DFT results

Formula, System, Method, Remark, Result
an O vacancy with added H near the interface of amorphous HfO2 on amorphous Al2O3, 0.1 Å into the amorphous Al2O3 from interface 1, HISS, one site in one model; a metastable level in HSE06; the glass itself may hold the carrier; the same calculation in HSE06 missed its lab check, "E_t − E_v (+1/0), a-HfO2 5.46 eV"
oxygen interstitial close to the amorphous HfO2/amorphous SiO2 interface, "host a-HfO2, depth from interface 1: 5.3 Å, bonded neighbors: 2 O at q = +2, 3 Hf at q = -2", r2SCAN meta-GGA, one site in one model; a metastable level in HSE06; the glass itself may hold the carrier; the same calculation in HSE06 missed its lab check, "E_t − E_v (+2/+1), a-HfO2 0.52 eV"